DFT results

H2ZrTeO6 (space group R-3), at 4 GPa by HSE06@PBE -> calculated smallest direct gap 5.233 eV
BrCl₂K₃ (space group P-6m2, #187) by r2SCAN meta-GGA -> calculated smallest direct gap 4.811 eV